r²SCAN gives Na23Ba6B30 (P4/mmm) an energy of formation of -0.28 eV per atom.

r²SCAN predicts that PdNaCsC2 (#25) has an energy of formation of 0.05 eV per atom.

r²SCAN+rVV10 gives silver metaphosphate (#20) (treated as non-magnetic) an energy of formation of -1.69 eV per atom.

r²SCAN predicts that MgHfSb (P4/nmm) has an energy of formation of -0.52 eV per atom.